tetragonal InAlP2(100) slab in P-4m2, film 6.0 angstroms in thickness; DFT (r2SCAN); ionization potential 5.54 eV
rhombohedral Li2TaNbO6(11-20) slab in R-3, film 5.2 angstroms in thickness; HSE06@PBE; ionization potential 8.10 eV
rhombohedral Li2SbNbO6(11-20) slab in R-3, film 10.4 angstroms in thickness; DFT-PBE; ionization potential 7.16 eV
CuPt-type InGaAs2(11-20) slab, film 8.3 angstroms in thickness; revTPSS; ionization potential 4.97 eV
monoclinic W2SSe3 in C2/m, isolated sheet, thickness 1 layer; PBE+D3(BJ) (remark: doubtful); ionization potential 5.03 eV
SnSSe, neutral Sn vacancy (next to 4 S and 2 Se) in a sheet, 27-atom cell; DFT-PBE (remark: doubtful); ionization potential 6.20 eV
rhombohedral AlBN2(11-20) slab in R3m, film 5.7 angstroms in thickness; HSE06@PBE; ionization potential 6.20 eV
rhombohedral BiSbTe3 in R-3m, isolated sheet, number of layers: 3; revPBE+D3(BJ) (remark: doubtful); ionization potential 4.60 eV
monoclinic copper germanium sulphide(010) slab, film 16.7 angstroms in thickness; DFT-PBEsol; ionization potential 5.08 eV
GeSiCSn in P3m1, (11-20) surface, 7.5 Å film; DFT (r2SCAN); ionization potential 4.73 eV
trigonal In2AlP3(11-20) slab in P3m1, film 8.2 angstroms in thickness; DFT-PBE; ionization potential 5.44 eV
tetragonal TiSnO4(100) slab in I-4m2, film 3.8 angstroms in thickness; HSE03; ionization potential 8.63 eV
In5PAs4 in I-4m2, (100) surface, 8.7 Å film; DFT-PBE; ionization potential 4.94 eV
Ga2AlAsSb2 in Imm2, (100) surface, 4.3 Å film; DFT-PBE; ionization potential 4.91 eV
Ge4Te3Se, isolated sheet; DFT-PBE; ionization potential 4.29 eV
wurtzite zinc(II) sulfide(10-10) slab, film 13.1 angstroms in thickness; optB86b-vdW; ionization potential 6.09 eV; vs measured: ZnS (phase not stated): ionisation energy 7.6 eV